{"compound": "GaNb₄S₈", "space_group": "F4̄3m, cubic", "method": "GFN1-xTB (tight binding)", "DOS near E_F (about ±0.4 eV) [states/eV per atom]": 0.870}
{"compound": "Sn₂ZnCdSb₄", "space_group": "Ama2, orthorhombic", "method": "hybrid DFT (HSE06)", "DOS near E_F (about ±0.4 eV) [states/eV per atom]": 0.085}
{"compound": "(110) CuAsTe₃ surface", "space_group": "Cmc2₁, orthorhombic", "system": "12.4 Å film", "method": "MACE-MPA-0 (machine-learned potential)", "surface formation energy [J m-2]": 0.2}
{"compound": "hexagonal-diamond Ge", "space_group": "P63/mmc", "system": "Pb substituting for Ge, 1 in 48", "method": "HSEsol", "calculated widest DOS gap near the Fermi level E_F [eV]": 0.304, "calculated HOMO-LUMO energy gap ΔE_HL [eV]": 0.304}
{"compound": "rock-salt magnesium selenide", "space_group": "Fm3̄m, cubic", "method": "hybrid DFT (HSE06)", "length of lattice vector a [Å]": 5.456, "crystallographic density D_x [g cm⁻³]": 4.224, "⟨d_NN⟩ [Å]": 2.728, "average distance d_avg from Se to the 6 nearest atoms [Å]": 2.728, "measured": "a = 5.46 Å (rock salt, 300 K, X-ray diffraction), density = 4.21 g/cm³ (rock salt)"}
{"compound": "CoScC₂", "space_group": "P4/nmm, tetragonal", "method": "MS-B86bl", "remark": "doubtful: it includes the strain energy of another functional's geometry", "E_form [eV atom⁻¹]": -0.3}
{"compound": "ZnCdMg₆S₈", "space_group": "P4/mmm, tetragonal", "system": "neutral Mg vacancy (VMg) (site 2 of 3), 32-atom cell, from the pure elements", "method": "DFT (r2SCAN)", "defect formation enthalpy ΔH_f [eV]": 5.6}
{"compound": "Mg14SiSb", "space_group": "P-6m2", "system": "neutral Mg vacancy (next to 12 Mg), 32-atom cell, from the pure elements", "method": "r2SCAN+rVV10", "remark": "doubtful: it includes the strain energy of another functional's geometry", "defect formation enthalpy ΔH_f [eV]": 1.1}
{"compound": "Ti2Al3", "space_group": "P4/m", "system": "(110) surface, 13.3 Å film", "method": "hybrid DFT (HSE06)", "calculated VBM–CBM gap [eV]": 0.0}
{"compound": "OsMgO₄", "space_group": "P2/c, monoclinic", "method": "MACE-MPA-0 (machine-learned potential)", "Debye temperature from elastic wave velocities [K]": 413.0}
{"compound": "In₃ZnAsSe₄", "space_group": "P1, triclinic", "system": "Ge incorporated on the In sublattice (GeIn) (site 2 of 3), 1 in 12", "method": "vdW-DF-cx", "remark": "doubtful: the moment doesn't fit the electron count, so bands are partly filled on this k-mesh", "calculated widest DOS gap near the Fermi level E_F [eV]": 0.628, "calculated HOMO-LUMO energy gap ΔE_HL [eV]": 0.000}
{"compound": "Ni₂BaAs₂O₈", "space_group": "R3̄, rhombohedral", "system": "Al incorporated on the Ni sublattice (AlNi), 1 in 8", "method": "PBEsol+DMFT", "largest paramagnetic-state d-shell local moment at long times [μ_B]": 1.888, "maximum instantaneous local moment of a d shell [μ_B]": 1.919}
{"compound": "LaMgNO", "space_group": "Pca2₁, orthorhombic", "system": "Ga incorporated on the Mg sublattice (GaMg), 1 in 8", "method": "GAM", "calculated widest DOS gap near the Fermi level E_F [eV]": 1.073, "calculated HOMO-LUMO energy gap ΔE_HL [eV]": 0.000}
{"compound": "HfCo4Zn8", "space_group": "C2/m", "system": "neutral Co-on-Zn antisite (12-fold site), 26-atom cell, from the pure elements", "method": "DFT (r2SCAN)", "defect formation enthalpy ΔH_f [eV]": -0.1}
{"compound": "PtNa₂I₆", "space_group": "R3̄, rhombohedral", "system": "2D sheet, 2 layers", "method": "rev-vdW-DF2", "⟨d_NN⟩ [Å]": 2.816, "vertical distance between the top and bottom atoms [Å]": 9.528, "average interlayer spacing [Å]": 6.323}
{"compound": "Mo₂ZrN₃", "space_group": "P6₃/mcm, hexagonal", "method": "DFT (PBEsol)", "DOS near E_F (about ±0.4 eV) [states/eV per atom]": 0.444}
{"compound": "Mg3ZnHgSTe4", "space_group": "Cm", "method": "DFT (PBEsol)", "E_form [eV atom⁻¹]": -0.6}
{"compound": "(100) PdRb₂H₄ surface", "space_group": "P4₂/mnm, tetragonal", "system": "5.8 Å film", "method": "HISS", "calculated lowest direct band-gap energy E_dir [eV]": 4.575}
{"compound": "(112̄0) RhLiRbF₆ surface", "space_group": "P312, trigonal", "system": "10.5 Å film", "method": "r2SCAN+rVV10", "surface formation energy [J m-2]": 0.9}
{"compound": "(010) NiZr₂S₄ surface", "space_group": "Cm, monoclinic", "system": "7.3 Å film", "method": "DFT (PBEsol)", "electron affinity (EA) [eV]": 4.2}
{"compound": "(001) Ga₄Cu₄Ca₃ surface", "space_group": "I4̄3m, cubic", "system": "11.1 Å film", "method": "DFT (PBEsol)", "DOS near E_F (about ±0.2 eV) [states/eV per atom]": 0.670}
{"compound": "Y2Sc6AlGaN10", "space_group": "C2", "method": "mBJ", "harmonic average of the effective mass of holes over crystal directions [m_0]": 0.463}
{"compound": "Bi₅Sb₃S₁₂", "space_group": "Pm, monoclinic", "method": "r2SCAN+D3(BJ)", "harmonic average of the effective mass of holes over crystal directions [m_0]": 2.367, "mixing energy relative to Sb₂S₃ and Bi₂S₃ in the Pnma structure [meV/atom]": 5.025}
{"compound": "Cu₃Ni₃Ti₂", "space_group": "R32, rhombohedral", "system": "neutral antisite Ni on the Ti sublattice (NiTi), 32-atom cell", "method": "DFT (r2SCAN)", "DOS near E_F (about ±0.4 eV) [states/eV per atom]": 0.568}
{"compound": "(010) Al₂In₃NP₄ surface", "space_group": "Cm, monoclinic", "system": "7.8 Å film", "method": "hybrid DFT (HSE06)", "⟨d_NN⟩ [Å]": 2.217, "film thickness (nucleus to nucleus) [Å]": 6.656, "shortest interatomic distance d_min [Å]": 1.785}
{"compound": "Ga₃InZn₄Ca₂", "space_group": "P4̄m2, tetragonal", "method": "DFT (r2SCAN)", "DOS near E_F (about ±0.4 eV) [states/eV per atom]": 0.315}
{"compound": "ZnSe (zinc selenide)", "space_group": "R3m, rhombohedral", "system": "(112̄0) surface, 6.0 Å film", "method": "HSEsol", "calculated VBM–CBM gap [eV]": 3.1, "measured": "bulk ZnSe (cubic, F-43m): band gap = 2.6 eV"}
{"compound": "Sc4Zn", "space_group": "I4/mmm", "system": "Cd substituting for Zn, 1 in 5", "method": "DFT (PBEsol)", "DOS near E_F (about ±0.4 eV) [states/eV per atom]": 1.457}
{"compound": "(101̄0) Al₆Cu₂Ru surface", "space_group": "P3̄m1, trigonal", "system": "10.5 Å film", "method": "hybrid DFT (HSE06)", "calculated VBM–CBM gap [eV]": 0.0}
{"compound": "FeSi-type AlPd", "system": "Ni incorporated on the Al sublattice (NiAl), 1 in 16", "method": "HISS", "DOS near E_F (about ±0.4 eV) [states/eV per atom]": 0.303}
{"compound": "Al₄GaP₄As", "space_group": "Cm, monoclinic", "method": "PET-OMat-S (machine-learned potential)", "remark": "without LO-TO splitting", "highest-frequency Γ mode without LO–TO splitting [cm-1]": 428}
{"compound": "Ru₃NbTi₂", "system": "(110) thin film, about 9 Å thick ({110} on the underlying cubic axes), with Co for the outermost Ru", "method": "DFT (r2SCAN)", "DOS near E_F (about ±0.2 eV) [states/eV per atom]": 0.640}